Calculated properties

Formula & System & Theory & Distance between P and its nearest neighbor Sc in the -1 charge state [Å] & Δr(P) from the lattice site, q = -1 [Å] \\
\hline
cubic scandium oxide & P substituting for O & r²SCAN & 2.31 & 0.43 \\